Calculated properties

r²SCAN run on La2Y3Mg [P-1, No. 2] finished: La 5d PDOS at EF (states/eV/La atom) = 1.01, La 4f PDOS at EF (states/eV/La atom) = 0.11, Y 4d PDOS at EF (states/eV/Y atom) = 1.19
r²SCAN run on KCoNpN3 [P-1, No. 2] finished: hole effective mass at 4° from the normal to the bc plane = 0.37 m_0, hole mass 4° off [01−1] = 4.5 m_0
r2SCAN with spin–orbit coupling run on AgH3F4 [R-3c, No. 167] finished: SOC-induced valence-band spin splitting = 0.00 meV, VB spin-splitting coefficient α = 0.00 eV Å, conduction-band spin splitting = 0.00 meV, linear spin-splitting coefficient of the conduction band = 0.00 eV Å
r²SCAN run on Sr2Mg3Cu2 [C2/m] finished: real part ε1 of the complex permittivity for 633 nm light = -12, optical dielectric constant (imaginary part, 633 nm) = 11
r²SCAN run on Mg2VRh3 [P4/mmm, No. 123] finished: imaginary dielectric function ε2 (interband only) at 0.5 eV = 66, imaginary dielectric function ε2 (interband only) at 0.75 eV = 50, imaginary dielectric function ε2 (interband only) at 1 eV = 50, imaginary dielectric function ε2 (interband only) at 1.25 eV = 36, imaginary dielectric function ε2 (interband only) at 1.5 eV = 29, imaginary dielectric function ε2 (interband only) at 2 eV = 25
r²SCAN run on Mg5Ag6Ga [Immm, No. 71] finished: optical reflectivity R at 450 nm = 77 %, optical reflectivity R at 550 nm = 71 %, optical reflectivity R at 633 nm = 67 %, optical reflectivity R at 650 nm = 66 %
r²SCAN run on Sr2PdPt3Si4 [P-4m2, No. 115] (remark: metallic, and in good metals electrons carry most of the heat) finished: B/G ratio = 2.60, longitudinal elastic wave velocity (vl) = 4.57 km/s, shear-wave speed cs = 2.30 km/s, mean acoustic wave velocity = 2.58 km/s, ΘD = 292 K, minimum lattice thermal conductivity = 0.73 W/(m·K)
r2SCAN+U run on MoSiP3O11 [R-3c, No. 167] finished: EFG tensor eigenvalue Vzz for P = -5.48 ×10²¹ V/m², P-site field-gradient asymmetry parameter = 0.91